Calculated properties

When Sc9B3In2Sn [P-3m1] is calculated with r²SCAN, the average volume per atom is 20.4 Å³/atom.